Compound, Space group, Case, Theory, ΔE_sub [eV]
TiPdNi₄, F4̄3m, "Au_Pd defect, 1 out of 4", MACE-MPA-0 (machine-learned potential), 0.19